Calculated properties

W₂S₃Se (space group P2₁/m), freestanding sheet, 1 layer | PBE+D3(BJ) (remark: doubtful) | ionization potential (IP) 5.30 eV
Si₃N₄, (0001)-oriented film, about 7 Å thick, with As for the outermost N | HSE06@PBE | calculated smallest valence-to-conduction band gap at the same k-point 2.103 eV
Na3OCl (space group Pm-3m), Se substituting for Cl, 1 in 8 | PBE0 | total magnetization of the cell 1 μB | maximum local spin moment 0.251 μB
Ge₂N₂O (space group Cmc2₁), (010) slab, 5.8 Å film | WC | E_vac − E_CBM 4.98 eV
Mg₂ZnSTe₂ (space group P3m1), (112̄0) slab, 8.7 Å film | PBE+D3(BJ) | ionization potential (IP) 5.67 eV
spinel ZnIn2O4 (space group Fd-3m), neutral Zn-on-In antisite, 28-atom cell | PBEsol | total magnetization of the cell 1 μB | maximum local spin moment 0.112 μB
HfZrN₂ (space group P6̄m2), neutral nitrogen-site vacancy, 36-atom cell, from the pure elements | PBE (remark: doubtful: it includes the strain energy of another functional's geometry) | formation enthalpy 3.48 eV
Ga₂NP (space group P3m1), (112̄0) slab, 5.3 Å film | PBEsol (remark: doubtful: it includes the strain energy of another functional's geometry) | γ_surf 0.81 J/m^2